Calculated properties

1. V_N near the Al2O3/Al0.25Ga0.75N(0001) interface, 1.5 Å into Al0.25Ga0.75N from interface 1, Ga face (0001) of Al0.25Ga0.75N against Al2O3, site bonded to 1 Al + 3 Ga: HSE (remark: one site in one model; a metastable level; the defect moves or rebonds away from this site; not converged with the cell's size; this method missed its lab check; includes rebonding) ε_vert(+2→+1) − E_VBM(Al0.25Ga0.75N) 2.83 eV, reorganisation energy released in charge state +1 after vertical charge transition from +2 1.26 eV, ε_vert(+1→+2) − E_VBM(Al0.25Ga0.75N) 0.35 eV, reorganisation energy released in charge state +2 after vertical charge transition from +1 1.22 eV, offset ΔQ of the potential energy minima in the configuration coordinate diagram, +2/+1 3.9 amu^½ Å